According to DFT (r2SCAN), SrAgGa2 [R-3m] has a reflectance (450 nm) of 39 %, a reflectance (550 nm) of 45 %, a reflectance (633 nm) of 50 % and a reflectance (650 nm) of 51 %.

According to DFT (r2SCAN), Pt$_5$SnGe [P4/mmm] has an electrons per atom (filled shells, Ge 4s) of 1.4, a band centre from the Fermi level (filled shells, Ge 4s) of -10.37 eV, an electrons per atom (filled shells, Ge 4p) of 2.9 and a band centre from the Fermi level (filled shells, Ge 4p) of -4.91 eV.

At the DFT (r2SCAN) level, Ba$_2$TiSnO$_6$ [Fm-3m] shows an electrons per atom (filled shells, Ba 5p) of 5.9, a band centre from the valence band top (filled shells, Ba 5p) of -10.14 eV, an electrons per atom (filled shells, Ti 3d) of 2.0, a band centre from the valence band top (filled shells, Ti 3d) of -2.86 eV, an electrons per atom (filled shells, Sn 5s) of 0.6 and a band centre from the valence band top (filled shells, Sn 5s) of -6.48 eV.

At the r²SCAN+rVV10 level, CaLaTe$_2$ [R-3m] shows an interband ε2 (0.5 eV) of 0.92, an interband ε2 (0.75 eV) of 7.7, an interband ε2 (1 eV) of 2.0, an interband ε2 (1.25 eV) of 1.3, an interband ε2 (1.5 eV) of 2.5 and an interband ε2 (2 eV) of 2.0.

According to DFT (r2SCAN), LaIn$_8$ [I4/mmm] has a field gradient Vzz (La) of -0.07 ×10²¹ V/m², a field gradient's asymmetry (La) of 0.00, a quadrupole coupling size (La) of 0.346 MHz and a highest NQR line (La) of 0.074 MHz.

At the DFT (r2SCAN) level, CaIr$_2$Al$_2$ [P4/nmm] shows an energy of formation of -0.83 eV/atom.

At the r²SCAN+U level, RbSrNpBr$_6$ [P-31c] shows a magnetisation of 0.12 T.

At the r²SCAN+rVV10 level, RbAuPaTe3 [Cmcm] shows a mean Bader basin volume (Rb) of 28.2 Å³, a mean Bader basin volume (Au) of 26.3 Å³, a mean Bader basin volume (Pa) of 22.7 Å³ and a mean Bader basin volume (Te) of 41.7 Å³.